Sc3In3Sn2GeAl3 in P-1 by r2SCAN -> mass density 5.834 g/cm3, nearest-neighbor distance averaged over all atoms 2.924 Å, length of lattice vector a 5.943 Å, b lattice parameter 6.288 Å, unit-cell parameter c 7.540 Å, mean nearest-neighbour (NN) distance of tin for a coordination number of 12 3.102 Å
Al2 At3 in I41/amd by PBEsol -> mass density 6.549 g/cm3, nearest-neighbor distance averaged over all atoms 3.276 Å, length of lattice vector a 6.499 Å, unit-cell parameter c 16.42 Å, mean bond length between the Al site and its 11 nearest neighbours 3.647 Å
Cd5 S1 Se3 Te1 in R3m by r2SCAN -> mass density 6.801 g/cm3, nearest-neighbor distance averaged over all atoms 2.834 Å, length of lattice vector a 4.033 Å, unit-cell parameter c 49.84 Å, mean bond length between the Cd site and its 6 nearest neighbours 2.862 Å
Au2 S2 Se2 Si1 Zn1 in C2 by PBEsol -> mass density 6.861 g/cm3, nearest-neighbor distance averaged over all atoms 2.295 Å, length of lattice vector a 7.945 Å, b lattice parameter 10.87 Å, unit-cell parameter c 5.404 Å, angle β between the conventional lattice vectors a and c 132.6 °
H2 Li2 O1 S1 in Pmn21 by HSE06 -> mass density 1.594 g/cm3, nearest-neighbor distance averaged over all atoms 1.434 Å, length of lattice vector a 5.507 Å, b lattice parameter 4.724 Å, unit-cell parameter c 5.122 Å, avg. NN distance (O) 0.964 Å
GePb2C2Sn in P3m1 by r2SCAN -> mass density 7.935 g/cm3, nearest-neighbor distance averaged over all atoms 2.318 Å, length of lattice vector a 3.527 Å, unit-cell parameter c 12.23 Å, average distance from the Pb site to the atoms in its nearest-neighbour shell 2.286 Å
Mg1 O7 Sb2 Zn1 in C2 by r2SCAN -> mass density 4.870 g/cm3, nearest-neighbor distance averaged over all atoms 1.916 Å, length of lattice vector a 6.357 Å, b lattice parameter 9.242 Å, unit-cell parameter c 5.218 Å, angle β between the conventional lattice vectors a and c 97.96 °
PdPtS2 in I4122 by r2SCAN -> mass density 8.094 g/cm3, nearest-neighbor distance averaged over all atoms 2.324 Å, length of lattice vector a 4.942 Å, unit-cell parameter c 12.29 Å, mean nearest-neighbour (NN) distance of platinum for a coordination number of 4 2.322 Å, mean nearest-neighbour (NN) distance of palladium for a coordination number of 4 2.330 Å
Cu5 Ga1 in Cmmm by PBEsol -> mass density 9.092 g/cm3, nearest-neighbor distance averaged over all atoms 2.526 Å, length of lattice vector a 3.640 Å, b lattice parameter 10.66 Å, unit-cell parameter c 3.646 Å, average distance from the Cu site to the atoms in its nearest-neighbour shell 2.643 Å
Au1 Cu2 Sn1 in P3m1 by PBEsol -> mass density 11.22 g/cm3, nearest-neighbor distance averaged over all atoms 2.587 Å, length of lattice vector a 2.994 Å, unit-cell parameter c 8.439 Å, mean bond length between the Cu site and its 12 nearest neighbours 2.791 Å
La1 Ni1 Si2 in R3m by r2SCAN -> mass density 5.641 g/cm3, nearest-neighbor distance averaged over all atoms 2.507 Å, length of lattice vector a 3.879 Å, unit-cell parameter c 17.20 Å, mean bond length between the La site and its 11 nearest neighbours 3.241 Å
Mg1 Na2 Se4 Si1 in I-42m by HSE06 -> mass density 3.121 g/cm3, nearest-neighbor distance averaged over all atoms 2.464 Å, length of lattice vector a 5.723 Å, unit-cell parameter c 13.46 Å, mean bond length between the Na site and its 4 nearest neighbours 2.842 Å
Cs2RbInF4 in P2/m by HSE06 -> mass density 4.486 g/cm3, nearest-neighbor distance averaged over all atoms 2.876 Å, length of lattice vector a 7.156 Å, b lattice parameter 4.141 Å, unit-cell parameter c 7.167 Å, angle β between the conventional lattice vectors a and c 109.1 °
HfTe in P63mc by r2SCAN -> mass density 9.160 g/cm3, nearest-neighbor distance averaged over all atoms 2.832 Å, length of lattice vector a 3.685 Å, unit-cell parameter c 9.438 Å, shortest Hf–X distance (X any atom) 2.832 Å
Au1 In2 Sc3 in P4/mmm by r2SCAN -> mass density 7.237 g/cm3, nearest-neighbor distance averaged over all atoms 3.013 Å, length of lattice vector a 3.330 Å, mean bond length between the Au site and its 8 nearest neighbours 2.910 Å
KCd2InTe2Se2 in Fmm2 by r2SCAN -> mass density 4.836 g/cm3, nearest-neighbor distance averaged over all atoms 2.724 Å, length of lattice vector a 9.229 Å, b lattice parameter 10.32 Å, unit-cell parameter c 11.41 Å, mean nearest-neighbour (NN) distance of selenium for a coordination number of 3 2.667 Å
Cs2 N2 Se1 in R-3m by HSE06 -> mass density 3.829 g/cm3, nearest-neighbor distance averaged over all atoms 2.505 Å, length of lattice vector a 6.048 Å, unit-cell parameter c 15.31 Å, mean bond length between the Se site and its 14 nearest neighbours 3.864 Å
WNb2C3 in Amm2 by r2SCAN -> mass density 10.04 g/cm3, nearest-neighbor distance averaged over all atoms 2.231 Å, length of lattice vector a 2.857 Å, b lattice parameter 2.998 Å, unit-cell parameter c 15.67 Å, mean bond length between the Nb site and its 6 nearest neighbours 2.265 Å
CaPt5Bi6 in R32 by PBEsol -> mass density 13.22 g/cm3, nearest-neighbor distance averaged over all atoms 2.775 Å, length of lattice vector a 6.509 Å, unit-cell parameter c 23.31 Å, mean nearest-neighbour (NN) distance of calcium for a coordination number of 6 3.203 Å, mean nearest-neighbour (NN) distance of platinum for a coordination number of 6 2.872 Å
MgCdZnTe3 in Cm by r2SCAN -> mass density 4.990 g/cm3, nearest-neighbor distance averaged over all atoms 2.708 Å, length of lattice vector a 14.96 Å, b lattice parameter 4.496 Å, unit-cell parameter c 6.399 Å, angle β between the conventional lattice vectors a and c 115.3 °
Ag1 Ge2 Li3 O6 in P21 by HSE06 -> mass density 4.265 g/cm3, nearest-neighbor distance averaged over all atoms 1.850 Å, length of lattice vector a 6.436 Å, b lattice parameter 4.462 Å, unit-cell parameter c 10.03 Å, angle β between the conventional lattice vectors a and c 91.11 °
Al1 B7 N4 P4 in P3m1 by r2SCAN -> mass density 3.108 g/cm3, nearest-neighbor distance averaged over all atoms 1.708 Å, length of lattice vector a 2.974 Å, unit-cell parameter c 19.71 Å
Al2 Au2 In1 Ni1 Ti3 in Amm2 by r2SCAN -> mass density 8.691 g/cm3, nearest-neighbor distance averaged over all atoms 2.582 Å, length of lattice vector a 3.171 Å, b lattice parameter 12.69 Å, unit-cell parameter c 7.264 Å, mean bond length between the Au site and its 11 nearest neighbours 2.841 Å
Ru7 Ti1 in Cmm2 by r2SCAN -> mass density 11.43 g/cm3, nearest-neighbor distance averaged over all atoms 2.634 Å, length of lattice vector a 5.449 Å, b lattice parameter 8.614 Å, unit-cell parameter c 4.674 Å, mean bond length between the Ti site and its 12 nearest neighbours 2.690 Å